Computed values

* InGaZnO₄ in #10, nitrogen interstitial defect (Nᵢ), ordered cations, spin moment of 0 μB in the +5 charge state and 1 μB in the +4 charge state: HISS (remark: one charge is never the lowest (negative U); an unsure charge correction; this method missed its lab check) transition level above valence band (+5/+4) 0.75 eV, transition level below conduction band (+5/+4) 3.30 eV
* amorphous SiO2 with 4.1 OH per nm², band of the bend of OH bonded to Si (the 4th highest in wavenumber of 4 such; 4 modes per cell) at the reacting site before the step O-H* + HfCl4 → O-HfCl3* + HCl, 1.5 nm² cell: r2SCAN+rVV10 (remark: such values missed their lab check in r2SCAN+rVV10; one small patch, and a learned potential made the glass) harmonic wavenumber (intensity-weighted mean) 875 cm-1, harmonic wavenumber with D in place of H 701 cm-1
* α-GaN, silicon on the gallium site (Si(Ga)), defect charge +1, concentration 1e20 cm⁻³, carrier-phonon scattering not included: PBEsol (partly with r2SCAN force constants) + T-matrix and Boltzmann transport (remark: the same calculation in r2SCAN missed its lab check on dopants that give free carriers; the defect's scattering is probably a little low) lattice thermal conductivity at 300 K (perpendicular to c) 156 W/(m K), lattice thermal conductivity at 300 K (along c) 149 W/(m K)
* InAs (F-43m) with S on 6.25% of the As sites (1.1×10²¹ cm⁻³), periodic array of neutral dopants, at the undoped r2SCAN+rVV10 lattice, no spin-orbit coupling: LAK on r2SCAN geometries (remark: not checked against measurements) Fermi level above the conduction band edge (undoped host with as many electrons in rigid bands) 1.318 eV, density of states at the Fermi level (undoped host with as many electrons in rigid bands) 5.4e+21 per eV per cm³
* NH₃(ads) on PtSi(011) (b < a < c setting) with outermost Si layer: optB88-vdW//rev-vdW-DF2 (remark: the same calculation in rev-vdW-DF2 missed its lab check on binding energies) harmonic free energy of adsorption at 10 Pa (200 °C) 0.03 eV, harmonic free energy of adsorption at 10 Pa (300 °C) 0.25 eV, harmonic free energy of adsorption at 10 Pa (400 °C) 0.48 eV
* a free-standing (101) film of 6 cation layers cut from tetragonal (P42/nmc) HfO2, indexed on a 3.6 × 3.6 × 5.2 Å cell, bare, doped with 1 Zr for Hf per 45 Å² cell, dopants in the second cation layer: LDA on r2SCAN+rVV10 geometries (remark: the same calculation in r2SCAN+rVV10 missed its lab check; the doped film is only metastable; the doped film is only metastable with the dopants in the middle) segregation energy from the film's middle (negative if favorable) 0.008 eV per Zr
* COOH adsorbed on the Rh(111) surface precovered with 9.9 × 10^14 CO/cm², supercell area of 1.01 nm²: r2SCAN+rVV10//rev-vdW-DF2 (remark: the same calculation in rev-vdW-DF2 missed its lab check on clean surfaces; the slab's lower magnetic state isn't used) formation energy (against H2O(g), CH4(g) and H2(g)) 1.78 eV, change in adsorption energy from the clean surface (positive if weaker) 0.57 eV
* SiGe (F-43m) with Ga on 3.12% of the Ge sites (7.3×10²⁰ cm⁻³), ordered alloy, periodic array of neutral dopants, at the undoped r2SCAN lattice, no spin-orbit coupling: TASK on r2SCAN geometries (remark: not checked against measurements) energy of the conduction valley at L relative to the band edge (undoped host) 0.541 eV, change on doping in the energy of the conduction valley at L relative to the band edge 0.013 eV